DFT-HSE06 run on hexagonal BaTiO₃ in P6₃/mmc, no. 194 finished: net magnetic moment = 0.00 μB per atom
DFT-r2SCAN run on Ta₇Nb₂Au₄C₆ in P2/m, no. 10 finished: net magnetic moment = 0.00 μB per atom
r2SCAN+rVV10 run on Cs₂RbIn₂AlSe₆(110) in I4/mcm, no. 140 finished: adsorption energy of H2O by the try's functional = -0.90 eV
DFT-r2SCAN run on AlSbO4 in Cmmm finished: shear modulus = 135 GPa, Young's modulus = 337 GPa
DFT-HSE06 run on La2S3 in Ia-3 finished: calculated least direct gap = 3.38 eV [experiment: La2S3 (γ, Th3P4-defect structure, I-43d): optical gap = 2.9 eV]
r2SCAN+rVV10 run on RbTaW4S10 in Amm2 finished: formation energy = -1.07 eV per atom
DFT-r2SCAN run on AuHf₃N₂ in Cmcm, no. 63 finished: formation energy = -1.46 eV per atom
DFT-r2SCAN run on ScMoGe in P6̄2m, no. 189 finished: shear modulus = 72 GPa, Young's modulus = 184 GPa
DFT-r2SCAN run on LaCu4Al in Cmmm, (131) surface finished: work function = 3.49 eV
DFT-r2SCAN run on Zr₃CN₂(101̄1) in P6₃/mmc, no. 194 finished: surface energy = 2.17 J/m²
r2SCAN+rVV10 run on Cu₃Ga₄Se₈ in P1, no. 1 finished: volume = 22.2 Å³ per atom
r2SCAN+rVV10 run on NaNb₄W₂Bi in P4/nmm, no. 129 finished: calculated band gap = 0.00 eV